Computed values

alpha-germanium monoselenide, interstitial As atom
functional: r²SCAN+rVV10
remark: this charge state isn't settled
nearest-neighbor As-Ge distance (charge state +1): 2.49 Å
nearest-neighbor As-Se distance (charge state -1): 2.30 Å

Ge4Se3S (P-1), As on Se's site, an ordered alloy, on the 2i site with 3 Ge neighbours at a mean 2.57 Å
functional: r²SCAN+rVV10
nearest-neighbor As-Ge distance (charge state -1): 2.53 Å
off-center displacement of As (charge state -1): 0.16 Å